Simulation summary

Formula, Symmetry, System, Theory, Remark, Result
CuMg7(O2)8, P-1, -, r2SCAN, -, shear modulus 74 GPa; Young's modulus 190 GPa
TbCu4Ag, F-43m, -, r2SCAN, -, volume 14.8 Å³ per atom
Ba3Ho2O6, I4/mmm, -, r2SCAN, 4f moments left out, net magnetic moment 0.00 μB per atom
Hf2Ni4Cu3, C2/m, "(100) slab, spin polarisation off", r2SCAN, -, surface energy 2.10 J/m²